DFT results

crystal	case	functional	remark	result
GaN(0001) with 0.75 ML Cl (relative to top-layer Ga)	ligand transfer Cl* + Zn(C2H5)2 → C2H5* + ZnCl(C2H5), which hands C2H5 to a top Ga atom (originally bonded to 3 N and 2 Cl), 1.05 nm² surface cell	r2SCAN+rVV10	this method missed its lab check on barriers; the polar slab has an unscreened field	E_a from the initial state of the path 0.82 eV; transition-state energy relative to the separated reactants 0.37 eV; reverse activation energy from the adsorbed products 1.13 eV; overall barrier including desorption (largest rise from any state to a later one) 0.82 eV
Pca2₁ Hf0.5Zr0.5O2 with 6.25% Ca on cation sites, compensated by vacancies on 3.12% of O sites	Hf15Zr15Ca2O62 SQS (one configuration), (111) film strained biaxially by 0%, collective polarization reversal, o-t-o path	r2SCAN+rVV10	this method missed its lab check; the tetragonal structure is distorted; real films switch at far lower fields	intrinsic coercive field for forward switching, from the steepest slope of the energy path 12.1 MV/cm; E_c (intrinsic, max. path slope, backward) 8.3 MV/cm
reaction Mo((CH3)3CN)2(N(CH3)2)2* → Mo((CH3)3CN)2(N(CH3)2)* + N(CH3)2* on Mo(110) precovered with 2.3 (CH3)3CN per nm²	surface cell area 1.75 nm²	harmonic transition-state theory on rev-vdW-DF2	this method missed its lab check on clean surfaces' barriers; may be too fast, as any rise to the separated fragments isn't counted	log10 k_f(200 °C) in s⁻¹ 8.0; log10 k_f(300 °C) in s⁻¹ 8.9; log10 k_f(400 °C) in s⁻¹ 9.5; log10 γ (reaction probability per gas-phase collision with the surface, no blocking by the layer, 300 °C) -0.5
amorphous In-Ga oxide (In:Ga = 3:1)	In atom (with a share of the trapped electrons; neighbours O at 2.10, 2.15 and 2.24 Å; nearest metal In at 2.95 Å; 3.26 Å from the defect) at interstitial H (charge -1; as a hydroxyl; nearest metals Ga at 2.3 Å, In at 2.7 Å, In at 2.8 Å, In at 2.9 Å and In at 3.1 Å)	r2SCAN ΔSCF	not checked against measurements; a learned potential made the glass; metals trap two of the electrons, and in HSE06 such forms are almost never as stable as charge +1; includes a lasting rearrangement of the glass; without the cell's charged background, about 0.2 eV higher per unit of positive charge	E_B(In 3d) − ⟨E_B(In 3d, defect-free film)⟩ -0.15 eV
an As vacancy near the interface of pseudomorphic In0.5Ga0.5P on GaAs(001)	2.1 Å into the GaAs from interface 1, at a site bonded to 4 Ga	HSE06	one site in one model; one charge is only metastable; includes a wider rearrangement of the stack; this method missed its lab check	-1/-2 trap level above the GaAs valence band edge 1.28 eV; depth of the (-1/-2) level below the GaAs conduction band minimum -0.03 eV; -1/-2 trap level above the In0.5Ga0.5P valence band edge 1.64 eV; depth of the (-1/-2) level below the In0.5Ga0.5P conduction band minimum 0.12 eV
argutite (GeO2)	substitutional Os on the Ge site, charge 0, spin 1, about D2h symmetry, nucleus: Os with 6 O at 1.95 to 1.97 Å, part of the defect and with the most spin	PBEsol on HSE06 geometries	-	Voronoi spin population of the atom 1.298 electrons
bare (111)-oriented aluminum surface	ordered monolayer of the carboxylic acid C11H5F17O2 (R-COOH → RCOO* + ½ H2, R = 1H,1H,2H,2H-perfluorodecyl), 3.63 molecules per square nanometre, with 1 in the computational cell	BEEF-vdW on rev-vdW-DF2 geometries	not checked against measurements; a thicker slab binds a little more weakly	energy of reaction per attached molecule starting from the unfunctionalised substrate and the gas (negative if downhill) -2.44 eV
perovskite BaTiO3 with 1 C for Ti in 8 formula units	stress-free, space group R3m, pseudocubic axes a ≤ b ≤ c, single domain at 0 K and fixed strain	PBEsol	the same calculation in r2SCAN+rVV10 missed its lab check; functionals give different forms of the perovskite cell; the cell is polar, so this may be a frozen ferroelectric's response	average static permittivity ⟨ε_s⟩ 47.1; static relative permittivity along the a axis 47.1; static dielectric tensor component ε_bb 47.1; ε_c(0) 47.1